Within DFT-r2SCAN, Ti4CrS8 (R-3m, rhombohedral) is found to have an enthalpy of formation of -1.4 eV/atom.
Ti4Mn2Zn3C3 (C2/c) was studied in DFT-r2SCAN, where its enthalpy of formation equals -0.5 eV/atom.
Within r²SCAN+rVV10, AuBr3 (P21/c) is found to have an enthalpy of formation of -0.2 eV/atom.
PBr7 (Pnma, orthorhombic) was studied in r²SCAN+rVV10, where its enthalpy of formation equals -0.3 eV/atom.
Y3SbSe2 (Immm, orthorhombic) was studied in r²SCAN+rVV10, where its enthalpy of formation equals -1.8 eV/atom.
Within r²SCAN+rVV10, SrLaCuTe3 (Pnma) is found to have an enthalpy of formation of -1.5 eV/atom.
NiCrO4·H2O (C2/c) was studied in r²SCAN+U, where its enthalpy of formation equals -1.4 eV/atom.
Within r²SCAN+rVV10, TcKH2Br8 (P-1, triclinic) is found to have an enthalpy of formation of -0.6 eV/atom.
Within DFT-r2SCAN, ordered Ba0.5Sr0.5PtGa (P-3m1, trigonal) is found to have an enthalpy of formation of -0.9 eV/atom.
MoFrCl6 (C2/c, monoclinic) was studied in r²SCAN+U+rVV10, where its enthalpy of formation equals -1.3 eV/atom.
Within r²SCAN+rVV10, C24H32N4O6 (P-1, triclinic) is found to have an enthalpy of formation of -0.3 eV/atom.
Al5AgSc6 (Cmmm, orthorhombic) was studied in DFT-r2SCAN, where its enthalpy of formation equals -0.4 eV/atom.
Within DFT-r2SCAN, A15 PdV3 is found to have an enthalpy of formation of -0.2 eV/atom.
Within r²SCAN+U, V4CaO8 (C2/m, monoclinic) is found to have an enthalpy of formation of -2.6 eV/atom.
La2YNi2 (P4/mbm) was studied in DFT-r2SCAN, where its enthalpy of formation equals -0.2 eV/atom.
Within DFT-r2SCAN, La2PdP2 (P63/mmc) is found to have an enthalpy of formation of -1.6 eV/atom.
C20H20N10NiO2S4 (P-1, triclinic) was studied in r²SCAN+rVV10, where its enthalpy of formation equals -0.2 eV/atom.
Within r²SCAN+rVV10, ZnTlKCl4 (P21/m, monoclinic) is found to have an enthalpy of formation of -1.6 eV/atom.
Within DFT-r2SCAN, AgCu2Sc6 (Immm, orthorhombic) is found to have an enthalpy of formation of -0.2 eV/atom.
GaCoZr3 (C2/m, monoclinic) was studied in DFT-r2SCAN, where its enthalpy of formation equals -0.3 eV/atom.
Ga3Ni2La3 (P-62m, hexagonal) was studied in DFT-r2SCAN, where its enthalpy of formation equals -0.5 eV/atom.
Within DFT-r2SCAN, ZnIr2La2 (Immm, orthorhombic) is found to have an enthalpy of formation of -0.7 eV/atom.
Within DFT-r2SCAN, Ga3CuTi12 (P4/mmm, tetragonal) is found to have an enthalpy of formation of -0.3 eV/atom.
Sn4Pd2EuNa (Amm2, orthorhombic) was studied in DFT-r2SCAN, where its enthalpy of formation equals -0.6 eV/atom.
Bi3GaPd12 (P4/mmm, tetragonal) was studied in DFT-r2SCAN, where its enthalpy of formation equals -0.3 eV/atom.
Within DFT-r2SCAN, In2AgIr2La5 (P4/mbm, tetragonal) is found to have an enthalpy of formation of -0.6 eV/atom.
C10H14Cl6S2Sb2 (P21/c, monoclinic) was studied in r²SCAN+rVV10, where its enthalpy of formation equals -0.3 eV/atom.
Within r²SCAN+U, FeNa2GeF6 (P1, triclinic) is found to have an enthalpy of formation of -2.5 eV/atom.
MgSnMoO6 (P42nm) was studied in DFT-r2SCAN, where its enthalpy of formation equals -2.2 eV/atom.
Within DFT-r2SCAN, AuLiCl4 (C2/c, monoclinic) is found to have an enthalpy of formation of -1.0 eV/atom.
Within r²SCAN+rVV10, ordered K2Ge0.5Si0.5Se3 (P1, triclinic) is found to have an enthalpy of formation of -1.1 eV/atom.
Within DFT-r2SCAN, ordered Nb2W0.5Mo0.5 (Cmmm, orthorhombic) is found to have an enthalpy of formation of -0.1 eV/atom.